With HSEsol, we obtain for a sheet of PbSiCS [R3m] (1 layer) a computed Eg^dir of 1.159 eV. Calculations on the (112̄0) surface of Al₂NP [P3m1] (7.0 Å thick film) with DFT-PBE yield a mean nearest-neighbour distance of 1.971 angstrom, a film thickness (nucleus to nucleus) of 6.386 angstrom and a separation of the closest pair of atoms of 1.814 angstrom.